[r²SCAN+U] BaSrTiF6 (space group P21/m): density = 4.53 g/cm³, energy above competing phases = 176 meV/atom
[r2SCAN meta-GGA] Zn₃InN₃ (space group Cmc2₁): net moment = 0.00 μB per atom
[r2SCAN meta-GGA] LaMn₃AlN₄ (space group P2/m): volume = 12.0 Å³ per atom
[r2SCAN meta-GGA] CaMgRe2O6 (space group Pmc21), (110) surface: ionization potential = 4.33 eV
[r2SCAN meta-GGA] ScZr₃Cr₈Al₆C₆ (space group Cm): shear modulus = 127 GPa, Young's modulus = 296 GPa
[r²SCAN+U+rVV10] Bi2Fe2O5 (space group Ima2): largest atomic moment = 3.37 μB, magnetisation = 0.00 T, lead of parallel spins over the best other order = -38.2 meV per magnetic atom
[r²SCAN+rVV10] CoRuWTe₆ (space group P-1): volume = 24.1 Å³ per atom
[r²SCAN+rVV10] MgCN₂ (space group R-3m): volume = 10.8 Å³ per atom
[r2SCAN meta-GGA] MgMn₃Al₂Ge₂ (space group P-4m2): lead of parallel spins over the best other order = -41 meV per magnetic atom
[r²SCAN+U] CoGa₂O₅ (space group R-3m): energy of formation = -1.53 eV per atom
[r2SCAN meta-GGA] Mn₅Al₂Si₃ (space group Pmmm): net moment = 0.00 μB per atom
[the learned potential PET-MAD, at its own relaxed structure and not DFT's] CaAuAs (space group P-6m2): volume in a learned potential, at its own relaxed structure = 22.79 Å³ per atom, formation energy in a learned potential, at its own relaxed structures = -0.945 eV per atom, energy above rivals in a learned potential, at its own relaxed structures = 35 meV per atom